{"formula": "amorphous InGaZnO4 (cooled at 3 K/ps)", "case": "O atom (of a hydroxyl; neighbours Ga at 1.90 Å (which has 4 O), Ga at 2.03 Å (5 O); H at 0.978 Å; 0.98 Å from the defect) at interstitial H (charge +1; as a hydroxyl; nearest metals Ga at 2.3 Å, Ga at 2.4 Å, In at 2.6 Å, Ga at 3.0 Å and Ga at 3.0 Å)", "xc": "r2SCAN with half a core hole", "remark": "such values missed their lab check; a learned potential made the glass", "O K-edge onset energy relative to that of the same atom in the defect-free cell [eV]": 1.75, "O K-edge XAS centroid shift vs. the same atom in the defect-free structure [eV]": 1.35}